* Y₆RhZn in C2/m, Ag_Zn, site fraction 1/4: DFT-r2SCAN DOS near E_F (about ±0.4 eV) 1.184 states/eV per atom